First-principles data

compound; theory; interfacial energy [J/m²]
NiSi2/Si(001), with interfacial Ga; r²SCAN; 0.48
PdCu3/O-terminated diamond(001); r²SCAN; -0.69
Os/Ga2AsSb(110); r²SCAN; 1.40
WIr on InGaAs2(001); r²SCAN; 1.39